Simulation summary

| Formula | Symmetry | Case | Method | Remark | Result |
|---|---|---|---|---|---|
| ReWTaS6 | Cm, no. 8 | 2D sheet, 2-layer | optB88-vdW | doubtful | E_vac − E_CBM 4.6 eV |
| MoSeTe | P6_3mc, no. 186 | 2D sheet, 1L | r2SCAN+D3(BJ) | - | average distance from each atom to its closest neighbor 2.599 angstrom; out-of-plane distance between the outermost atoms 3.459 angstrom; lattice parameter a 3.420 angstrom |
| IrSbTe(001) | P2_13, no. 198 | 9.6 Å thick film | vdW-DF-cx | - | E_vac − E_VBM 4.9 eV |
| ScOBr | - | 2D sheet | GGA-PBEsol | - | E_vac − E_VBM 7.2 eV |
| Mo2WSe4Te2 | Cm, no. 8 | - | rev-vdW-DF2 | - | harmonic average of the effective mass of holes over crystal directions 1.093 m_e |
| Rh2BaF12 | P-1, no. 2 | - | DFT-LDA | - | volume per atom 12 Å3/atom |
| LaMgSb2 | P4/nmm, no. 129 | neutral vacant antimony site (4-fold site), 32-atom supercell, elemental reference states | r²SCAN | - | formation enthalpy 2.9 eV |
| CoRhPtAl4 | C2/m | - | optB88-vdW | doubtful: it includes the strain energy of another functional's geometry | heat of formation -0.8 eV per atom |
| Nb3Sb2Te5 | I-43m, no. 217 | sulfur substitutional on tellurium (4-fold site), 1 out of 20 | HSE | - | substitution energy 0.1 eV |
| Ti2ZnAl | P4/mmm | (110) surface, 7.9 Å film | DFT-LDA | doubtful: it includes the strain energy of another functional's geometry | surface energy per unit area 2.2 J/m2 |
| Nb3Au2 | I4/mmm | (110) surface, 4.8 Å film | HSE | doubtful: it includes the strain energy of another functional's geometry | surface energy per unit area 1.7 J/m2 |
| Mo2Nb2TaSi10(010) | Fmmm, no. 69 | 8.0 Å thick film | GGA-PBEsol | - | work function φ 4.3 eV |
| Sc5SnBi4 | I4/m | Ag substituting for Bi, 1 in 12 | DFT-LDA | doubtful: it includes the strain energy of another functional's geometry | substitution energy 1.9 eV |
| CoMgF5 | C2/c, no. 15 | - | MS0 | not the ground state | calculated width of the largest electronic gap close to E_F 1.394 eV; calculated gap between the highest occupied and lowest unoccupied levels 1.394 eV |
| PbAgNa2Cl6 | R3, no. 146 | - | r2SCAN+SOC | - | electronic DOS in a window of about ±0.4 eV centered on the Fermi energy 0.263 states/eV per atom |
| NiCaSb2(100) | P4/nmm, no. 129 | 10.8 Å thick film | GGA-PBEsol | doubtful | electronic DOS in a window of about ±0.2 eV centered on the Fermi energy 0.660 states/eV per atom |